1. amorphous In-Ga-Zn oxide (In:Ga:Zn = 2:3:1), O atom (bonded to 2 Ga and 1 Zn; 3.05 Å from the defect) at an O vacancy (charge +2; the missing O was bonded to 1 In and 2 Ga; nearest metals Ga at 2.2 Å, In at 2.3 Å, Ga at 2.4 Å, Ga at 3.4 Å and Zn at 3.5 Å): r2SCAN meta-GGA (remark: such values missed their lab check; a learned potential made the glass) electric quadrupole coupling constant C_Q of the O-17 nucleus 5.40 MHz, quadrupolar asymmetry parameter η_Q 0.29
2. amorphous indium-zinc oxide (1:3 In:Zn), O atom (bonded to 2 In and 2 Zn; 3.45 Å from the defect) at interstitial H (charge -1; as a hydroxyl; nearest metals Zn at 2.6 Å, In at 2.7 Å, In at 2.8 Å, Zn at 2.9 Å and Zn at 2.9 Å): r2SCAN meta-GGA (remark: such values missed their lab check; a learned potential made the glass; it may ionize in a larger cell; metals trap two of the electrons, and in HSE06 such forms are almost never as stable as charge +1) electric quadrupole coupling constant C_Q of the O-17 nucleus 2.10 MHz, quadrupolar asymmetry parameter η_Q 0.75
3. a-InGaZnO (In:Ga:Zn = 4:1:1), O atom (bonded to 4 In; to 3 In without the defect; 2.97 Å from the defect) at interstitial H (charge -1; as H on metal; nearest metals Zn at 1.8 Å, In at 1.8 Å, In at 2.8 Å, Ga at 2.9 Å and In at 3.0 Å): HSE06 on r2SCAN geometries (remark: such values missed their lab check; a learned potential made the glass; usually not the lowest form at this charge) electric quadrupole coupling constant C_Q of the O-17 nucleus 5.39 MHz
4. a-InGaZnO4 cooled at a rate of 270 × 10¹² K/s, O atom (bonded to 1 In, 2 Ga and 1 Zn at 1.91 to 2.23 Å), quenched, defect-free, sample ID 7: r2SCAN meta-GGA (remark: such values missed their lab check; a learned potential made the glass) electric quadrupole coupling constant C_Q of the O-17 nucleus -2.03 MHz, quadrupolar asymmetry parameter η_Q 0.80
5. amorphous indium-gallium oxide (1:1 In:Ga), O atom (bonded to 1 In and 2 Ga; 2.74 Å from the defect) at interstitial H (charge +1; as a hydroxyl; nearest metals Ga at 2.5 Å, Ga at 2.7 Å, In at 2.7 Å, In at 2.7 Å and Ga at 2.8 Å): HSE06 on r2SCAN geometries (remark: such values missed their lab check; a learned potential made the glass) electric quadrupole coupling constant C_Q of the O-17 nucleus 6.33 MHz
6. amorphous indium-gallium oxide (1:5 In:Ga), O atom (bonded to 3 Ga; 3.22 Å from the defect) at an O vacancy (charge 0; the missing O was bonded to 4 Ga; nearest metals Ga at 1.3 Å, Ga at 1.6 Å, Ga at 2.3 Å, Ga at 2.3 Å and Ga at 3.4 Å): LAK on r2SCAN geometries (remark: such values missed their lab check; a learned potential made the glass) electric quadrupole coupling constant C_Q of the O-17 nucleus 5.50 MHz
7. a-InGaZnO (In:Ga:Zn = 4:2:3), O atom (bonded to 2 In, 1 Ga and 1 Zn at 1.83 to 2.35 Å), quenched, defect-free, sample ID 3: r2SCAN with semicore states (remark: such values missed their lab check; a learned potential made the glass) electric quadrupole coupling constant C_Q of the O-17 nucleus -2.33 MHz
8. amorphous indium-zinc oxide (2:1 In:Zn), O atom (bonded to 3 In and 1 Zn at 1.91 to 2.31 Å), quenched, defect-free, sample ID 2: r2SCAN with semicore states (remark: such values missed their lab check; a learned potential made the glass) electric quadrupole coupling constant C_Q of the O-17 nucleus -1.59 MHz
9. amorphous indium-zinc oxide (1:1 In:Zn), O atom (bonded to 3 In and 2 Zn; 3.25 Å from the defect) at an O vacancy (charge 0; the missing O was bonded to 4 In; nearest metals In at 1.7 Å, In at 2.2 Å, In at 2.3 Å, In at 2.6 Å and Zn at 3.1 Å): r2SCAN meta-GGA (remark: such values missed their lab check; a learned potential made the glass; includes a lasting rearrangement of the glass; the sign means little, as η is near 1) electric quadrupole coupling constant C_Q of the O-17 nucleus 1.06 MHz, quadrupolar asymmetry parameter η_Q 0.96
10. a-InGaZnO (In:Ga:Zn = 1:1:2), O atom (bonded to 1 In, 1 Ga and 1 Zn at 1.86 to 2.13 Å), quenched, defect-free, sample ID 5: HSE06 on r2SCAN geometries (remark: such values missed their lab check; a learned potential made the glass) electric quadrupole coupling constant C_Q of the O-17 nucleus 4.70 MHz
11. a-InGaZnO (In:Ga:Zn = 2:1:3), O atom (bonded to 1 In, 1 Ga and 2 Zn; 2.65 Å from the defect) at an O vacancy holding one H (charge -1; as H on metal; the missing O was bonded to 1 In, 2 Ga and 1 Zn; nearest metals Ga at 1.3 Å, In at 1.7 Å, Zn at 2.7 Å, Ga at 3.1 Å and Zn at 3.3 Å): LAK on r2SCAN geometries (remark: such values missed their lab check; a learned potential made the glass; metals trap two of the electrons, and in HSE06 such forms are almost never as stable as charge +1; the sign means little, as η is near 1) electric quadrupole coupling constant C_Q of the O-17 nucleus -3.07 MHz
12. amorphous gallium-zinc oxide (5:1 Ga:Zn), O atom (bonded to 3 Ga; 3.52 Å from the defect) at interstitial H (charge +1; as a hydroxyl; nearest metals Ga at 2.5 Å, Ga at 2.5 Å, Zn at 2.5 Å, Zn at 2.5 Å and Ga at 2.6 Å): HSE06 on r2SCAN geometries (remark: such values missed their lab check; a learned potential made the glass; includes a lasting rearrangement of the glass) electric quadrupole coupling constant C_Q of the O-17 nucleus 5.68 MHz
13. a-InGaZnO (In:Ga:Zn = 3:1:2), O atom (bonded to 1 In and 2 Zn at 1.92 to 2.04 Å), quenched, defect-free, sample ID 7: r2SCAN with semicore states (remark: such values missed their lab check; a learned potential made the glass) electric quadrupole coupling constant C_Q of the O-17 nucleus 3.07 MHz
14. amorphous gallium-zinc oxide (1:2 Ga:Zn), O atom (bonded to 1 Ga and 3 Zn; 2.86 Å from the defect) at interstitial H (charge -1; as H on metal; nearest metals Zn at 1.6 Å, Zn at 1.7 Å, Zn at 2.9 Å, Ga at 3.0 Å and Zn at 3.2 Å): HSE06 on r2SCAN geometries (remark: such values missed their lab check; a learned potential made the glass; usually not the lowest form at this charge) electric quadrupole coupling constant C_Q of the O-17 nucleus -1.96 MHz
15. a-InGaZnO (In:Ga:Zn = 1:3:6), O atom (bonded to 2 Ga and 2 Zn; 3.45 Å from the defect) at interstitial H (charge -1; as a hydroxyl; nearest metals Zn at 2.3 Å, Zn at 2.4 Å, Ga at 2.4 Å, Zn at 2.7 Å and Zn at 2.9 Å): r2SCAN meta-GGA (remark: such values missed their lab check; a learned potential made the glass; metals trap two of the electrons, and in HSE06 such forms are almost never as stable as charge +1) electric quadrupole coupling constant C_Q of the O-17 nucleus 2.00 MHz, quadrupolar asymmetry parameter η_Q 0.85
16. a-InGaZnO (In:Ga:Zn = 1:2:1), O atom (bonded to 2 In and 1 Ga at 1.83 to 2.09 Å), quenched, defect-free, sample ID 1: r2SCAN with semicore states (remark: such values missed their lab check; a learned potential made the glass) electric quadrupole coupling constant C_Q of the O-17 nucleus 5.21 MHz